DFT results

PET-OMat-S (machine-learned potential) predicts that TaNbV (Imma) (under biaxial strain of -1.5% in the (001) plane) has a volume of 16.9 Å³ per atom.
PBE predicts that InAlN₂ (P3m1) has a volume of 13.3 Å³ per atom.
PBEsol predicts that LiNbO3-type LiTaO₃ has an a-axis lattice constant of 5.144 angstrom, a lattice constant c of 13.78 angstrom, a mass density of 7.442 g/cm^3, an average nearest-neighbor distance ⟨dNN⟩ of 1.945 angstrom, a min. O–1NN distance of 1.922 angstrom and a maximum distance from O to its first-shell neighbors of 2.285 angstrom. When it is measured, a = 5.151, c = 13.773 Å (single crystal, 298 K, near-stoichiometric composition) and the density is 7.45 g/cm³ (trigonal, single crystal, 298 K).
PBEsol gives ZrTiS₄ (I4̄m2) a volume of 21.1 Å³ per atom.
LDA gives CdCu₃S₄ (P3m1) (remark: without LO-TO splitting) a highest-frequency Γ mode without LO–TO splitting of 355 cm^-1.
PBE+D3(BJ)-ATM predicts that LiScS₂ (R3̄m) (under biaxial strain of -1% in the (0001) plane) has a strain energy Es of 1.742 meV per atom and a mean in-plane stress (negative in compression) of -1.653 GPa.
PBEsol predicts that cubic perovskite SrSnO₃ (-1% axial strain in the [001] direction) has an average high-frequency dielectric constant of 4.480 and a directionally averaged long-wavelength refractive index of 2.117.
WC gives BaGeO₃ (P2₁2₁2₁) a ΔEf of -2.36 eV per atom.
WC gives CsLaCl₄ (R3̄m) (external pressure of 4.5 GPa) (remark: without LO-TO splitting) a highest-frequency Γ mode without LO–TO splitting of 274 cm^-1.
PBE+D3(BJ) gives InGa₃Se₄ (P3m1) a calculated Eg^dir of 0.626 eV.
PBE+D3(BJ) gives CdI2-type HfS₂ (under biaxial strain of +2.4% in the (0001) plane) a strain energy Es of 12.23 meV per atom and a mean in-plane stress (negative in compression) of 3.747 GPa.
r2SCAN+rVV10 predicts that YNi (Pm3̄m) (remark: doubtful: it includes the strain energy of another functional's geometry) has a ΔE relative to Pnma of 55.62 meV per atom.
RPBE predicts that Sb₂Ti₂O₇ (Fd3̄m) has a directionally averaged hole effective mass (harmonic mean) of 1.526 m₀.
HSE06 gives brucite-type H₂CoO₂ (under biaxial strain of +1.6% in the (0001) plane) a calculated band-gap energy of 0.00 eV.
LAK gives GeSi₂C₂Sn (P3m1) a D(E) averaged from about 0.2 eV below to about 0.2 eV above EF of 0.087 states/eV per atom.
PBE+SOC gives hexagonal HfB₂ (external pressure of 16 GPa) a D(E) averaged from about 0.2 eV below to about 0.2 eV above EF of 0.095 states/eV per atom.
r2SCAN gives In₆Te (R3̄m) a volume of 36.2 Å³ per atom.
revPBE predicts that Mn₆Ni₂CN (P4/mmm) has a magnetization M of 1.75 Bohr magnetons per atom.
LDA predicts that ScGaSi2O7 (C2) (remark: doubtful: it includes the strain energy of another functional's geometry) has a ΔEf of -3.13 eV per atom.
PBE predicts that Y₂InGaO₆ (P6̄m2) (external pressure of 8 GPa) has a volume of 13.0 Å³ per atom.
PBE gives a two-dimensional (2D) nanosheet of VTe₂ a magnetization M of 0.29 Bohr magnetons per atom.
PET-OMat-S (machine-learned potential) gives HfCoIr2Si4 (Pm) a volume of 14.6 Å³ per atom.
MACE-MPA-0 (machine-learned potential) predicts that Ni₃ISn₂N (R3m) has a polycrystalline shear modulus in the Voigt-Reuss-Hill approximation of 20.87 GPa, a Hill Young's modulus EH of 55.71 GPa, a stiffness matrix element C11 of 67.72 GPa, a stiffness matrix element C12 of 37.26 GPa, a stiffness matrix element C13 of 45.95 GPa and a stiffness matrix element C33 of 148.4 GPa.
CHGNet 0.3.0 (machine-learned potential) predicts that TaSbV2O10 (Pm) (remark: without LO-TO splitting) has a highest-frequency Γ mode without LO–TO splitting of 851 cm^-1.